Calculated properties

Lu5HfN6 in C2/m | DFT (PBEsol) | density of states N(E) averaged over approximately EF ± 0.4 eV 0.112 states/eV per atom
diamond-cubic Ge in Fd-3m | r2SCAN meta-GGA | compression modulus 71 GPa; vs observed: bulk modulus 75 GPa (diamond, single crystal, adiabatic)
Cu2CrSe4 in Aem2 | mBEEF | density of states N(E) averaged over approximately EF ± 0.4 eV 0.569 states/eV per atom | spin polarization P close to the Fermi level 30.58 % | largest on-site spin moment 2.137 μ_B
ZrW2HfC4 in C2/m | vdW-DF2 | density of states N(E) averaged over approximately EF ± 0.2 eV 0.322 states/eV per atom
Ta3Nb2CrC6 in P3m1, -1.5% uniaxial strain along [1-100] | optB86b-vdW | density of states N(E) averaged over approximately EF ± 0.4 eV 0.403 states/eV per atom | spin polarization P close to the Fermi level 15.53 % | largest on-site spin moment 1.708 μ_B
MnTe5 in Cmmm | r2SCAN meta-GGA (remark: not the ground state) | cell volume per atom 32 Å³/atom
Mg2Al2CdS6 in C2/m | r2SCAN meta-GGA | harmonic mean of the directional hole effective masses 0.670 m_0
DyRbSe2 in R-3m | HSE06 hybrid DFT | magnetic moment per atom 1.2 μB per atom
NaGaSi in P4/nmm | DFT (PBEsol) | calculated E_gap 0.0 eV
Nb4Ge4BiSb3 in I4mm | r2SCAN meta-GGA | calculated E_gap 0.0 eV
AsSe in F-43m, at 4.5 GPa | r2SCAN meta-GGA | density of states N(E) averaged over approximately EF ± 0.2 eV 0.574 states/eV per atom | mean Fermi velocity ⟨vF⟩ 7.879 10⁵ m/s
Rh3Pt4 in Immm, -2.4% uniaxial strain along [001] | r2SCAN meta-GGA | d_max from Rh to its first coordination shell 2.761 Å | average Poisson strain 0.771 %
TiZrSnS6 in R-3, R-3 order with 100% unlike pairs | rev-vdW-DF2 | cell volume per atom 22 Å³/atom
Ca2CuF8 in C2/m, +3% biaxial strain in the (010) plane | DFT (PBEsol) | cell volume per atom 13 Å³/atom
Cr3Sn in Pm-3n, on the lattice of Mo3Sn | r²SCAN+rVV10 | density of states N(E) averaged over approximately EF ± 0.2 eV 1.411 states/eV per atom | spin polarization P close to the Fermi level 71.66 % | largest on-site spin moment 3.278 μ_B
Mg6Zn3HgS2Te8 in Cm, -2% biaxial strain in the (100) plane | PBEsol+D3 | calculated E_gap 0.6 eV
Ga4Al3Sb4As3 in R3m | PET-OMAD-S (machine-learned potential) | cell volume per atom 26 Å³/atom
BiSeCl in P21/m | HSE06+D3 | cell volume per atom 31 Å³/atom
Eu2H3Cl in P-3m1, +1.6% biaxial strain in the (0001) plane | HSE06 hybrid DFT | calculated E_gap 1.4 eV
In5AlP2As4 in P4mm, +1% uniaxial strain along [110] | PET-OMat-S (machine-learned potential) | cell volume per atom 23 Å³/atom
C6Cl4O2 in P2_1/c, at 1.5 GPa | SevenNet-l3i5+D3(BJ) (machine-learned potential) | lowest Γ-point phonon frequency excluding acoustic modes (imaginary reported as negative) 25.79 cm⁻¹
C7H7BrN2S in P-1, at 2 GPa | DFT-LDA | harmonic mean of the directional hole effective masses 2.629 m_0
thiourea (CH4N2S) phase VI in Pnma, at 2 GPa | r²SCAN+D3(BJ) | CBM effective mass 1.67 m_0
CrV2CN2 in I4/mmm | DFT (PBEsol) (remark: not the ground state) | formation energy from the elements -0.7 eV atom⁻¹